Crystal	Space group	System	Functional	Remark	Result
rhombohedral BiSrBaI	R3m	-	optB88-vdW	-	electron effective mass 0.17 m_e
hexagonal Y3O	P6322	-	PBEsol	-	formation energy -1.46 eV/atom
monoclinic Al2B2As3P	Pm	-	HSE06	-	mean distance from P to its nearest neighbour 2.044 Å; mean distance from As to its nearest neighbour 2.104 Å
hexagonal Sr3Mg3As4P2	P-62m	-	PBEsol	doubtful: the cells may differ in a second way, such as a distortion that only some of them made, so their differences needn't come from the stated change	formation energy -0.74 eV/atom
tetragonal SnGe3Si6	I-4m2	ε_[110] = -3%, uniaxial	GFN1-xTB (tight binding)	-	volume 23.3 Å³/atom
NbTiSb	P4/nmm	-	r2SCAN+D3(BJ)-ATM	-	formation energy -0.32 eV/atom
cubic VW	Pm-3m	-	PBEsol	-	theoretical band gap 0.00 eV
cubic GaCe3N	Pm-3m	-	AM05	-	magnetic moment 0.34 μB/atom
tetragonal CdPb3Te4	P4/mmm	-	PBEsol	-	theoretical band gap 0.00 eV
tetragonal Al4Cu4WCr3	I4mm	-	r2SCAN	-	density of states within about 0.4 eV of the Fermi level 0.408 states/eV per atom; highest zone-centre vibration of the computed cell 353.3 cm⁻¹; energy of mixing from CrCuAl and WCuAl in the P4/nmm structure 10.22 meV/atom
rhombohedral PbNaSeI	R3m	-	PBE0	-	theoretical band gap 3.28 eV
monoclinic CaSrN4	C2	ε_[010] = +2%, uniaxial	r2SCAN	-	lowest optical phonon at the zone centre (negative if imaginary) 143.0 cm⁻¹
tetragonal Ga2GeSe	I-42d	-	r2SCAN	-	highest zone-centre vibration of the computed cell 296.5 cm⁻¹
monoclinic LaCa2Se3	C2/m	-	PBEsol	-	density of states within about 0.4 eV of the Fermi level 0.284 states/eV per atom
tetragonal Mn2YSiP	I4mm	-	LDA	-	density of states within about 0.2 eV of the Fermi level 0.577 states/eV per atom; spin polarisation near the Fermi level -17.34 %; largest spin moment on one atom 1.760 μB
rhombohedral BiAl2LiO6	R3	-	r2SCAN+D3(BJ)	-	electron effective mass 0.42 m_e